First-principles data

With r2SCAN+D3(BJ)-ATM+SOC, we obtain for V_Ga (q = 0) (next to 1 As and 3 Sb) in InGa4AsSb4 (Cm, no. 8) (30-atom host supercell, chemical potentials taken from the elemental phases) (remark: doubtful: it includes the strain energy of another functional's geometry) a formation energy of 2.62 eV.
With DFT-HSE06, we obtain for V2W5C2N5 (P3m1) a density of states within about 0.4 eV of the Fermi level of 0.257 states/eV per atom.
With WC, we obtain for V_Ag (q = 0) in Rh2AgZn3 intermetallic (Cmmm, no. 65) (24-atom host supercell, chemical potentials taken from the elemental phases) (remark: doubtful: it includes the strain energy of another functional's geometry) a formation energy of 0.82 eV.
Calculations on ZrNi4Cu (F-43m) with r2SCAN+rVV10 yield a density of states within about 0.4 eV of the Fermi level of 0.647 states/eV per atom.
Calculations on Ni_Ir in YTiNbIr2 intermetallic (I-4m2, no. 119) (site fraction 1/10) with DFT-HSE06 yield a density of states within about 0.4 eV of the Fermi level of 0.513 states/eV per atom.
Calculations on a (111) film of Pd6Zn2B (palladium zinc boride) (~9 Å thick, indexed on the ordered crystal's axes, outermost Pd replaced by Rh) with HSE12s yield a calculated band gap of 0.00 eV.
With optB88-vdW, we obtain for a sheet of NiS2 (nickel sulfide) (P21/c, no. 14) (4-layer) a calculated smallest direct gap of 0.508 eV.
With DFT-PBEsol, we obtain for YSc2Pd4Zn intermetallic (R-3m, no. 166) an elastic constant C33 of 103.9 GPa, an elastic constant C44 of 17.32 GPa, a Poisson's ratio (Hill average) of 0.396, a longitudinal speed of sound in a polycrystal of 4.079 km/s, a transverse speed of sound in a polycrystal of 1.694 km/s and an elastic Debye temperature of 219.9 K.
With mBEEF, we obtain for a (100)-oriented surface of Rb2HgGeSe4 (I-4, no. 82) (11.6 Å thick) an ionization energy of 5.65 eV.
Calculations on Pd_Rh in Rh6B2Sn3Bi2 (P-62m, no. 189) (site fraction 1/12) with HSE03 yield a density of states within about 0.4 eV of the Fermi level of 0.385 states/eV per atom.
Calculations on a (101)-oriented surface of Nb4NiP (niobium nickel phosphide) (P4/mcc, no. 124) (5.8 Å thick) with DFT-HSE06 yield a density of states within about 0.2 eV of the Fermi level of 0.773 states/eV per atom.
Calculations on W_Mo in Ti4MoC4N (R-3m, no. 166) (site fraction 1/4) with DFT-r2SCAN yield a lattice constant a of 3.046 Å, a lattice constant c of 37.42 Å, a mean distance from the doped site to its 6 nearest neighbours of 2.156 Å and a change in volume per atom of 0.031 %.
With DFT-PBEsol, we obtain for a neutral Ga vacancy in Sc6InGa (P4/mmm) (32-atom cell, from the pure elements) a formation energy of 3.77 eV.
Calculations on Al_Ga (q = 0) (site 3 of 4) in ordered Ga0.5Al0.5P (P3m1, no. 156) (48-atom host supercell, chemical potentials taken from the elemental phases) with r2SCAN+D3(BJ) yield a formation energy of -0.41 eV.
Calculations on YScIn4N6 (yttrium scandium indium nitride) (C2/m, no. 12) with PET-MAD-S 1.6 (machine-learned potential) yield a transverse speed of sound in a polycrystal of 3.700 km/s and an elastic Debye temperature of 524.6 K.
Calculations on Be4Zn3CdS2Te6 (Fmm2, no. 42) with PBE0 (remark: doubtful: it includes the strain energy of another functional's geometry) yield an energy of mixing from Be2Cd2STe3 and Be2Zn2STe3 in the Pmm2 structure of 5.072 meV/atom.
Calculations on the (10-10) surface of Cu11Al (P-62m) (11.4 Å film) with r2SCAN+D3(BJ) yield a work function of 4.42 eV.
Calculations on Cl_Se (site 2 of 8) in V9Se8 (vanadium selenide) (P1, no. 1) (site fraction 1/16) with DFT-r2SCAN yield a substitution energy of 0.74 eV.
Calculations on H substituting for O in AgBO2 (I-42d) (1 in 16) with DFT-r2SCAN yield a substitution energy of 3.94 eV.
Calculations on a (110)-oriented surface of TiNbVIr intermetallic (F-43m, no. 216) (10.9 Å thick) with DFT (LDA) yield a work function of 4.14 eV.
Calculations on Li_Al (8-fold site) in Pd5Al3 intermetallic (Pbam, no. 55) (site fraction 1/12) with DFT-r2SCAN yield a density of states within about 0.4 eV of the Fermi level of 0.285 states/eV per atom.
Calculations on Cd substituting for Al in AlTiNbO6 (Cc) (1 in 4) with r2SCAN+rVV10 yield a substitution energy of 6.03 eV.
Calculations on Ag12In3Au intermetallic (Fmm2, no. 42) with MACE-MPA-0 (machine-learned potential) yield a transverse speed of sound in a polycrystal of 1.494 km/s and an elastic Debye temperature of 188.5 K.
Calculations on Pd_In (q = 0) in MnPd6In intermetallic (P4/mmm, no. 123) (32-site supercell) with DFT-r2SCAN yield a density of states within about 0.4 eV of the Fermi level of 0.807 states/eV per atom, a spin polarisation near the Fermi level of -14.22 %, a net spin moment of the cell of 20.82 μB and a largest spin moment on one atom of 4.276 μB.